Simulation summary

According to SevenNet-l3i5 (machine-learned potential), substitutional B on the C site in rhombohedral TiHfCN in R3m (sublattice concentration 1/7) has a ΔE_sub of 1.29 eV.
At the vdW-DF2 level, β-GaS shows an electron effective mass m* of 0.14 mₑ.